| formula | symmetry | system | experimental value | functional | calculated E$_{gap}$ [eV] |
|---|---|---|---|---|---|
| As$_2$F$_2$NbSb | P$\bar{6}$m2, hexagonal | - | - | LDA+U | 0.00 |
| CoAuAg2 | Pmm2 | on the lattice of IrAuAg2 | - | optB88-vdW | 0.00 |
| 1T-SnSe2 | P-3m1 | - | band gap 1.0 eV (n-type) | GW (G0W0 from PBE) | 0.90 |
| gold monochloride | P6$_3$/mmc, hexagonal | - | - | HSE06 | 0.81 |
| PbGeSi2O8 | P3m1 | - | - | PBEsol | 0.93 |
| RbYSn2O6 | I-42m | - | - | PBEsol | 1.47 |
| ordered Hf$_{0.25}$Zr$_{0.75}$Se$_2$ | P$\bar{4}$m2, tetragonal | at a pressure of 0.5 GPa | - | PBE | 0.32 |
| disodium telluride | P6$_3$/mmc, hexagonal | - | - | HSE06@PBE | 1.65 |
| BSc$_3$Sn | Pm$\bar{3}$m, cubic | uniaxial [111] strain of +1% | - | PBEsol | 0.00 |
| AlCuSb$_4$Te$_8$ | C2/m, monoclinic | uniaxial [010] strain of +2% | - | PBE0 | 0.21 |
| HfO$_6$PbSrZr | F$\bar{4}$3m, cubic | - | - | LDA | 3.05 |
| C$_3$Si$_2$Zr$_5$ | R$\bar{3}$m, rhombohedral | at a pressure of 3 GPa | - | PBE | 0.00 |
| Hf$_2$N$_3$Nb | Cmcm, orthorhombic | - | - | PBEsol | 0.00 |
| Hf3TiO8 | I-42m | - | - | r2SCAN | 3.82 |
| Co$_4$RuSi$_{10}$ | Immm, orthorhombic | -1.5% equibiaxial strain in (001) | - | PBE | 0.00 |
| As$_3$In$_3$V$_2$ | R32, rhombohedral | - | - | PBE | 0.00 |
| YAs | Fm-3m | on the lattice of LaAs | - | WC | 0.00 |
| ordered Sn$_{0.5}$Si$_{0.5}$O$_2$ | Cmmm, orthorhombic | - | - | WC | 2.08 |
| C | Fd-3m | - | band gap 5.45 eV (diamond, 298 K) | HSE06 | 5.32 |
| C$_6$Ta$_2$W$_3$Zr | Cm, monoclinic | uniaxial [010] strain of -0.8% | - | PBE | 0.00 |
| α-aluminium oxide | - | -3.6% equibiaxial strain in (0001), other strain components zero | unstrained Al2O3 (α, R-3c): band gap 8.8 eV (direct) | HSE06@PBE | 8.68 |
| Ge$_2$O$_6$TiZr | Pmm2, orthorhombic | - | - | HSE06 | 2.65 |
| Hg$_7$Se$_2$Te$_5$ | R3m, rhombohedral | - | - | r2SCAN | 0.00 |
| D019 Fe$_3$Sn | - | - | - | PBE | 0.00 |
| TiSnS4 | I-4 | +1.5% uniaxial strain along [001] | - | HSE03 | 1.63 |
| AlCu$_2$GaS$_4$ | I$\bar{4}$, tetragonal | -2% equibiaxial strain in (001) | - | LDA | 1.03 |
| Ga$_4$S$_2$SeTe | - | 2D sheet, in-plane ε$_{xx}$ = ε$_{yy}$ = +2% | - | PBE0@PBE | 2.84 |
| I$_6$Na$_2$Pd | I4/mmm, tetragonal | - | - | PBE | 0.00 |
| 4H-zinc(II) sulfide | P6$_3$mc, hexagonal | -1.6% equibiaxial strain in (0001) | unstrained ZnS (4H, P63mc): band gap 3.85 eV | revPBE | 2.17 |
| IS | Aea2, orthorhombic | - | - | HSE06@PBE | 1.98 |
| Li$_8$O$_6$V | R$\bar{3}$, rhombohedral | +2% equibiaxial strain in (0001) | - | SCAN | 0.00 |
| BiO$_6$Pb$_2$Ta | Pmm2, orthorhombic | - | - | PBE | 1.23 |